1. Hf3GeC (space group Cmcm): the Boltzmann equation for a metal (r2SCAN, scaled by Ziman's formula, with PBEsol's spin-orbit correction) phonon-limited resistivity at 77 K by Ziman's formula in r2SCAN, with any correction for spin-orbit coupling 4.52 μΩ cm
2. HfZrMo4 (space group F-43m): the Boltzmann equation for a metal (r2SCAN, scaled by Ziman's formula, with PBEsol's spin-orbit correction) phonon-limited resistivity at 77 K by Ziman's formula in r2SCAN, with any correction for spin-orbit coupling 1.68 μΩ cm
3. YbHg2 (space group P6/mmm): the Boltzmann equation for a metal (r2SCAN, scaled by Ziman's formula, with PBEsol's spin-orbit correction) phonon-limited resistivity at 77 K by Ziman's formula in r2SCAN, with any correction for spin-orbit coupling 6.15 μΩ cm
4. Ba2PdSn6 (space group Amm2), spin-orbit: if heavy: the Boltzmann equation for a metal (r2SCAN, scaled by Ziman's formula, with PBEsol's spin-orbit correction) phonon-limited resistivity at 77 K by Ziman's formula in r2SCAN, with any correction for spin-orbit coupling 15.67 μΩ cm
5. CaPdSn2 (space group Cmcm): the Boltzmann equation for a metal (r2SCAN, scaled by Ziman's formula, with PBEsol's spin-orbit correction) phonon-limited resistivity at 77 K by Ziman's formula in r2SCAN, with any correction for spin-orbit coupling 4.28 μΩ cm
6. Zr5Sn3O (space group P6_3/mcm): the Boltzmann equation for a metal (r2SCAN, scaled by Ziman's formula, with PBEsol's spin-orbit correction) phonon-limited resistivity at 77 K by Ziman's formula in r2SCAN, with any correction for spin-orbit coupling 11.60 μΩ cm
7. Zr5SiSb3 (space group P6_3/mcm): the Boltzmann equation for a metal (r2SCAN, scaled by Ziman's formula, with PBEsol's spin-orbit correction) phonon-limited resistivity at 77 K by Ziman's formula in r2SCAN, with any correction for spin-orbit coupling 9.11 μΩ cm
8. LuZr2N3 (space group P-3m1), spin-orbit: if heavy: the Boltzmann equation for a metal (r2SCAN, scaled by Ziman's formula, with PBEsol's spin-orbit correction) phonon-limited resistivity at 77 K by Ziman's formula in r2SCAN, with any correction for spin-orbit coupling 1.86 μΩ cm
9. Mg2IrCu3 (space group R-3m): the Boltzmann equation for a metal (r2SCAN, scaled by Ziman's formula, with PBEsol's spin-orbit correction) phonon-limited resistivity at 77 K by Ziman's formula in r2SCAN, with any correction for spin-orbit coupling 2.64 μΩ cm
10. TaGe (space group P2_13): the Boltzmann equation for a metal (r2SCAN, scaled by Ziman's formula, with PBEsol's spin-orbit correction) phonon-limited resistivity at 77 K by Ziman's formula in r2SCAN, with any correction for spin-orbit coupling 3.73 μΩ cm
11. Hf5Ga2C3 (space group R-3m): the Boltzmann equation for a metal (r2SCAN, scaled by Ziman's formula, with PBEsol's spin-orbit correction) phonon-limited resistivity at 77 K by Ziman's formula in r2SCAN, with any correction for spin-orbit coupling 3.84 μΩ cm
12. Sc3SnN2 (space group P6_3/mmc): the Boltzmann equation for a metal (r2SCAN, scaled by Ziman's formula, with PBEsol's spin-orbit correction) phonon-limited resistivity at 77 K by Ziman's formula in r2SCAN, with any correction for spin-orbit coupling 1.60 μΩ cm
13. NbWB3 (space group Cmcm): the Boltzmann equation for a metal (r2SCAN, scaled by Ziman's formula, with PBEsol's spin-orbit correction) phonon-limited resistivity at 77 K by Ziman's formula in r2SCAN, with any correction for spin-orbit coupling 2.62 μΩ cm
14. HfGeS (space group P4/nmm): the Boltzmann equation for a metal (r2SCAN, scaled by Ziman's formula, with PBEsol's spin-orbit correction) phonon-limited resistivity at 77 K by Ziman's formula in r2SCAN, with any correction for spin-orbit coupling 3.41 μΩ cm
15. Ta2Si (ditantalum silicide) (space group I4/mcm): the Boltzmann equation for a metal (r2SCAN, scaled by Ziman's formula, with PBEsol's spin-orbit correction) phonon-limited resistivity at 77 K by Ziman's formula in r2SCAN, with any correction for spin-orbit coupling 6.51 μΩ cm
16. ThMg16Al12 (space group I-43m): the Boltzmann equation for a metal (r2SCAN, scaled by Ziman's formula, with PBEsol's spin-orbit correction) phonon-limited resistivity at 77 K by Ziman's formula in r2SCAN, with any correction for spin-orbit coupling 4.26 μΩ cm
17. LaGeBi (space group Cmcm): the Boltzmann equation for a metal (r2SCAN, scaled by Ziman's formula, with PBEsol's spin-orbit correction) phonon-limited resistivity at 77 K by Ziman's formula in r2SCAN, with any correction for spin-orbit coupling 6.83 μΩ cm
18. Ti3TlN (space group Cmcm): the Boltzmann equation for a metal (r2SCAN, scaled by Ziman's formula, with PBEsol's spin-orbit correction) phonon-limited resistivity at 77 K by Ziman's formula in r2SCAN, with any correction for spin-orbit coupling 5.60 μΩ cm
19. Ba2IrZn (space group R3m): the Boltzmann equation for a metal (r2SCAN, scaled by Ziman's formula, with PBEsol's spin-orbit correction) phonon-limited resistivity at 77 K by Ziman's formula in r2SCAN, with any correction for spin-orbit coupling 12.74 μΩ cm
20. Sn2Se3 (space group P-3m1): the Boltzmann equation for a metal (r2SCAN, scaled by Ziman's formula, with PBEsol's spin-orbit correction) phonon-limited resistivity at 77 K by Ziman's formula in r2SCAN, with any correction for spin-orbit coupling 27.46 μΩ cm
21. LiHfPd (space group P4/nmm): the Boltzmann equation for a metal (r2SCAN, scaled by Ziman's formula, with PBEsol's spin-orbit correction) phonon-limited resistivity at 77 K by Ziman's formula in r2SCAN, with any correction for spin-orbit coupling 3.40 μΩ cm
22. LaSnO (space group P4/nmm): the Boltzmann equation for a metal (r2SCAN, scaled by Ziman's formula, with PBEsol's spin-orbit correction) phonon-limited resistivity at 77 K by Ziman's formula in r2SCAN, with any correction for spin-orbit coupling 10.57 μΩ cm
23. TaAl2 (space group I4_1/amd), spin-orbit: if heavy: the Boltzmann equation for a metal (r2SCAN, scaled by Ziman's formula, with PBEsol's spin-orbit correction) phonon-limited resistivity at 77 K by Ziman's formula in r2SCAN, with any correction for spin-orbit coupling 7.00 μΩ cm